DFT results

- [VO2(C3H4O4)(H2O)3]+ in water, distorted octahedral, singlet, ligand bound by 1 carboxyl O, protonated at carboxyl O ×2; ligand, in any protonation state: malonate: ωB97M-V/SMD//B3LYP-D4 with no outer waters ligand carboxyl O–V Wiberg bond order 0.16, smallest V–O(oxo) WBI 1.93, largest V=O Wiberg bond index 1.94, smallest V–O(water) Wiberg bond index (WBI) 0.19, maximum V–OH₂ Wiberg bond index 0.35